Simulation summary

compound	symmetry	case	functional	remark	result
La2Sn2O7	Fd-3m, cubic	temperature: 300	HSE	-	largest principal value of the lattice thermal conductivity tensor at 300 K (HSE06, phonon BTE) 6.53 W/mK; orientation-averaged phonon thermal conductivity at 300 K excluding phonon-isotope scattering (BTE with the HSE06 hybrid functional) 6.57 W/mK; relative weight of the four-phonon channel in the scattering of phonons that carry heat, from HSE06-based Boltzmann transport at 300 K 6.0 %; phonon mean free path at 50% cumulative lattice thermal conductivity at 300 K (BTE, HSE06) 114.2 nm; 300 K lattice thermal conductivity (LTC) along a from the Peierls–Boltzmann equation using HSE06 6.53 W/mK; κ_lat along the b axis at 300 K from the phonon Boltzmann equation in HSE06 6.53 W/mK
BaZr2O5	C2/m, monoclinic	temperature: 300	HSE	-	largest principal value of the lattice thermal conductivity tensor at 300 K (HSE06, phonon BTE) 2.19 W/mK; orientation-averaged phonon thermal conductivity at 300 K excluding phonon-isotope scattering (BTE with the HSE06 hybrid functional) 1.64 W/mK; relative weight of the four-phonon channel in the scattering of phonons that carry heat, from HSE06-based Boltzmann transport at 300 K 18.3 %; phonon mean free path at 50% cumulative lattice thermal conductivity at 300 K (BTE, HSE06) 1.7 nm; 300 K lattice thermal conductivity (LTC) along a from the Peierls–Boltzmann equation using HSE06 1.22 W/mK; κ_lat along the b axis at 300 K from the phonon Boltzmann equation in HSE06 2.19 W/mK
Ba2GeP2	P21/c, monoclinic	-	HSE	-	largest principal value of the lattice thermal conductivity tensor at 300 K (HSE06, phonon BTE) 1.94 W/mK
Ag2InGaS4	I-42m	-	HSE	-	largest principal value of the lattice thermal conductivity tensor at 300 K (HSE06, phonon BTE) 2.11 W/mK; HSE06 gain in phonon thermal conductivity at 300 K on removing isotope scattering 0.51 %
PbS2	P63mc, hexagonal	temperature: 300	HSE06+D3	-	largest principal value of the lattice thermal conductivity tensor at 300 K (HSE06, phonon BTE) 5.38 W/mK; orientation-averaged phonon thermal conductivity at 300 K excluding phonon-isotope scattering (BTE with the HSE06 hybrid functional) 4.17 W/mK; relative weight of the four-phonon channel in the scattering of phonons that carry heat, from HSE06-based Boltzmann transport at 300 K 6.0 %; phonon mean free path at 50% cumulative lattice thermal conductivity at 300 K (BTE, HSE06) 25.4 nm; 300 K lattice thermal conductivity (LTC) along a from the Peierls–Boltzmann equation using HSE06 5.38 W/mK; κ_lat along the b axis at 300 K from the phonon Boltzmann equation in HSE06 5.38 W/mK
MgGa2SiN4	I-42m, tetragonal	-	HSE	-	largest principal value of the lattice thermal conductivity tensor at 300 K (HSE06, phonon BTE) 90.14 W/mK
Zn4BeS5	I-4, tetragonal	temperature: 300	HSE	-	largest principal value of the lattice thermal conductivity tensor at 300 K (HSE06, phonon BTE) 18.09 W/mK; orientation-averaged phonon thermal conductivity at 300 K excluding phonon-isotope scattering (BTE with the HSE06 hybrid functional) 18.78 W/mK; relative weight of the four-phonon channel in the scattering of phonons that carry heat, from HSE06-based Boltzmann transport at 300 K 8.0 %; phonon mean free path at 50% cumulative lattice thermal conductivity at 300 K (BTE, HSE06) 319.8 nm; 300 K lattice thermal conductivity (LTC) along a from the Peierls–Boltzmann equation using HSE06 18.09 W/mK; κ_lat along the b axis at 300 K from the phonon Boltzmann equation in HSE06 18.09 W/mK
YWB4	Pbam, orthorhombic	-	HSE	-	largest principal value of the lattice thermal conductivity tensor at 300 K (HSE06, phonon BTE) 61.47 W/mK
zinc-blende MgSe	F-43m, cubic	-	HSE	-	largest principal value of the lattice thermal conductivity tensor at 300 K (HSE06, phonon BTE) 25.57 W/mK; HSE06 gain in phonon thermal conductivity at 300 K on removing isotope scattering 10.0 %
CuIn2PS2	I-4m2, tetragonal	-	HSE	-	largest principal value of the lattice thermal conductivity tensor at 300 K (HSE06, phonon BTE) 8.94 W/mK
Zn3Al2SeS5	R3, rhombohedral	-	HSE	-	largest principal value of the lattice thermal conductivity tensor at 300 K (HSE06, phonon BTE) 9.18 W/mK
AgIn2AsTe2	I-4m2, tetragonal	temperature: 300	HSE	-	largest principal value of the lattice thermal conductivity tensor at 300 K (HSE06, phonon BTE) 3.17 W/mK; orientation-averaged phonon thermal conductivity at 300 K excluding phonon-isotope scattering (BTE with the HSE06 hybrid functional) 2.70 W/mK; relative weight of the four-phonon channel in the scattering of phonons that carry heat, from HSE06-based Boltzmann transport at 300 K 24.0 %; phonon mean free path at 50% cumulative lattice thermal conductivity at 300 K (BTE, HSE06) 35.6 nm; 300 K lattice thermal conductivity (LTC) along a from the Peierls–Boltzmann equation using HSE06 3.17 W/mK; κ_lat along the b axis at 300 K from the phonon Boltzmann equation in HSE06 3.17 W/mK
Sr2La2MgZr3O12	P1, triclinic	temperature: 300	HSE	-	largest principal value of the lattice thermal conductivity tensor at 300 K (HSE06, phonon BTE) 3.18 W/mK; orientation-averaged phonon thermal conductivity at 300 K excluding phonon-isotope scattering (BTE with the HSE06 hybrid functional) 3.02 W/mK; relative weight of the four-phonon channel in the scattering of phonons that carry heat, from HSE06-based Boltzmann transport at 300 K 7.4 %; phonon mean free path at 50% cumulative lattice thermal conductivity at 300 K (BTE, HSE06) 50.0 nm; 300 K lattice thermal conductivity (LTC) along a from the Peierls–Boltzmann equation using HSE06 2.74 W/mK; κ_lat along the b axis at 300 K from the phonon Boltzmann equation in HSE06 3.15 W/mK
CoNbO4	C2/m	temperature: 300	HSE	-	largest principal value of the lattice thermal conductivity tensor at 300 K (HSE06, phonon BTE) 34.89 W/mK; orientation-averaged phonon thermal conductivity at 300 K excluding phonon-isotope scattering (BTE with the HSE06 hybrid functional) 28.15 W/mK; relative weight of the four-phonon channel in the scattering of phonons that carry heat, from HSE06-based Boltzmann transport at 300 K 2.4 %; phonon mean free path at 50% cumulative lattice thermal conductivity at 300 K (BTE, HSE06) 103.8 nm; 300 K lattice thermal conductivity (LTC) along a from the Peierls–Boltzmann equation using HSE06 24.89 W/mK; κ_lat along the b axis at 300 K from the phonon Boltzmann equation in HSE06 34.89 W/mK
sigma-Ni2P2O7	P21/c, monoclinic	temperature: 300	HSE	without scattering by spins	largest principal value of the lattice thermal conductivity tensor at 300 K (HSE06, phonon BTE) 3.01 W/mK; orientation-averaged phonon thermal conductivity at 300 K excluding phonon-isotope scattering (BTE with the HSE06 hybrid functional) 2.65 W/mK; 300 K lattice thermal conductivity (LTC) along a from the Peierls–Boltzmann equation using HSE06 2.83 W/mK; κ_lat along the b axis at 300 K from the phonon Boltzmann equation in HSE06 2.60 W/mK; BTE-predicted c-direction phonon thermal conductivity κph at 300 K in HSE06 2.40 W/mK
Cu2ZnSiTeS3	Cm, monoclinic	temperature: 300	HSE	-	largest principal value of the lattice thermal conductivity tensor at 300 K (HSE06, phonon BTE) 5.32 W/mK; orientation-averaged phonon thermal conductivity at 300 K excluding phonon-isotope scattering (BTE with the HSE06 hybrid functional) 4.77 W/mK; relative weight of the four-phonon channel in the scattering of phonons that carry heat, from HSE06-based Boltzmann transport at 300 K 12.4 %; phonon mean free path at 50% cumulative lattice thermal conductivity at 300 K (BTE, HSE06) 116.6 nm; 300 K lattice thermal conductivity (LTC) along a from the Peierls–Boltzmann equation using HSE06 5.31 W/mK; κ_lat along the b axis at 300 K from the phonon Boltzmann equation in HSE06 4.27 W/mK
GaAl4Sb5	Imm2, orthorhombic	-	HSE	-	largest principal value of the lattice thermal conductivity tensor at 300 K (HSE06, phonon BTE) 44.79 W/mK
Cu2GaAlS4	I-4, tetragonal	-	HSE	-	largest principal value of the lattice thermal conductivity tensor at 300 K (HSE06, phonon BTE) 6.95 W/mK
GaAl2N3	Cmc21, orthorhombic	temperature: 300	HSE	-	largest principal value of the lattice thermal conductivity tensor at 300 K (HSE06, phonon BTE) 114.71 W/mK; orientation-averaged phonon thermal conductivity at 300 K excluding phonon-isotope scattering (BTE with the HSE06 hybrid functional) 113.73 W/mK; relative weight of the four-phonon channel in the scattering of phonons that carry heat, from HSE06-based Boltzmann transport at 300 K 1.7 %; phonon mean free path at 50% cumulative lattice thermal conductivity at 300 K (BTE, HSE06) 656.9 nm; 300 K lattice thermal conductivity (LTC) along a from the Peierls–Boltzmann equation using HSE06 104.20 W/mK; κ_lat along the b axis at 300 K from the phonon Boltzmann equation in HSE06 110.28 W/mK
scheelite-type CaMoO4	-	-	HSE	-	largest principal value of the lattice thermal conductivity tensor at 300 K (HSE06, phonon BTE) 3.00 W/mK
TiV2O4	Fd-3m, cubic	temperature: 300	HSE	without scattering by spins	largest principal value of the lattice thermal conductivity tensor at 300 K (HSE06, phonon BTE) 29.17 W/mK; orientation-averaged phonon thermal conductivity at 300 K excluding phonon-isotope scattering (BTE with the HSE06 hybrid functional) 29.41 W/mK; 300 K lattice thermal conductivity (LTC) along a from the Peierls–Boltzmann equation using HSE06 29.17 W/mK; κ_lat along the b axis at 300 K from the phonon Boltzmann equation in HSE06 29.17 W/mK; BTE-predicted c-direction phonon thermal conductivity κph at 300 K in HSE06 29.17 W/mK
fergusonite YNbO4	-	temperature: 300, grain: 20	HSE	-	largest principal value of the lattice thermal conductivity tensor at 300 K (HSE06, phonon BTE) 5.22 W/mK; orientation-averaged phonon thermal conductivity at 300 K excluding phonon-isotope scattering (BTE with the HSE06 hybrid functional) 4.71 W/mK; relative weight of the four-phonon channel in the scattering of phonons that carry heat, from HSE06-based Boltzmann transport at 300 K 8.0 %; phonon mean free path at 50% cumulative lattice thermal conductivity at 300 K (BTE, HSE06) 13.0 nm; 300 K lattice thermal conductivity (LTC) along a from the Peierls–Boltzmann equation using HSE06 5.18 W/mK; κ_lat along the b axis at 300 K from the phonon Boltzmann equation in HSE06 3.73 W/mK
Zn2TeS	Cm, monoclinic	-	HSE	-	largest principal value of the lattice thermal conductivity tensor at 300 K (HSE06, phonon BTE) 11.51 W/mK
Tm2O2S	P-3m1, trigonal	-	HSE	-	largest principal value of the lattice thermal conductivity tensor at 300 K (HSE06, phonon BTE) 16.64 W/mK
Mg2CdZnS4	I-42m, tetragonal	-	HSE	-	largest principal value of the lattice thermal conductivity tensor at 300 K (HSE06, phonon BTE) 11.54 W/mK
Y2Te3	Fddd	-	HSE	-	largest principal value of the lattice thermal conductivity tensor at 300 K (HSE06, phonon BTE) 2.64 W/mK
CeVO4Cl	C2/m, monoclinic	-	HSE	-	largest principal value of the lattice thermal conductivity tensor at 300 K (HSE06, phonon BTE) 3.12 W/mK; κL/κL,bulk for a grain size of 50 nm (HSE06, 300 K) 76.3 %
MgCd7O8	P3m1	temperature: 300	HSE	-	largest principal value of the lattice thermal conductivity tensor at 300 K (HSE06, phonon BTE) 11.71 W/mK; orientation-averaged phonon thermal conductivity at 300 K excluding phonon-isotope scattering (BTE with the HSE06 hybrid functional) 10.53 W/mK; relative weight of the four-phonon channel in the scattering of phonons that carry heat, from HSE06-based Boltzmann transport at 300 K 11.8 %; phonon mean free path at 50% cumulative lattice thermal conductivity at 300 K (BTE, HSE06) 74.4 nm; 300 K lattice thermal conductivity (LTC) along a from the Peierls–Boltzmann equation using HSE06 9.34 W/mK; κ_lat along the b axis at 300 K from the phonon Boltzmann equation in HSE06 9.34 W/mK
MgAl2SiN4	Pmn21, orthorhombic	temperature: 300	HSE	-	largest principal value of the lattice thermal conductivity tensor at 300 K (HSE06, phonon BTE) 105.66 W/mK; orientation-averaged phonon thermal conductivity at 300 K excluding phonon-isotope scattering (BTE with the HSE06 hybrid functional) 107.01 W/mK; relative weight of the four-phonon channel in the scattering of phonons that carry heat, from HSE06-based Boltzmann transport at 300 K 2.0 %; phonon mean free path at 50% cumulative lattice thermal conductivity at 300 K (BTE, HSE06) 265.2 nm; 300 K lattice thermal conductivity (LTC) along a from the Peierls–Boltzmann equation using HSE06 101.72 W/mK; κ_lat along the b axis at 300 K from the phonon Boltzmann equation in HSE06 100.33 W/mK
cubic GaP	-	-	HSE	-	largest principal value of the lattice thermal conductivity tensor at 300 K (HSE06, phonon BTE) 106.38 W/mK
zinc-blende CdS	F-43m	-	HSE	-	largest principal value of the lattice thermal conductivity tensor at 300 K (HSE06, phonon BTE) 18.83 W/mK
ZrSiO4	I41/amd, tetragonal	-	HSE	-	largest principal value of the lattice thermal conductivity tensor at 300 K (HSE06, phonon BTE) 23.66 W/mK